Calculated properties

potassium in Im3̄m, at 2 GPa
functional: DFT (PBEsol)
lattice constant a: 4.709 Å
density: 1.244 g/cm³
mean distance to the nearest neighbour: 4.078 Å
shortest distance from K to its first shell of neighbours: 4.078 Å
longest distance from K to its first shell of neighbours: 4.078 Å
change in volume: -26.15 %
measured: K (Im-3m) at ambient pressure: density 860 kg/m³ (at STP); K (bcc, Im-3m) at ambient pressure: a = 5.334 Å (293 K)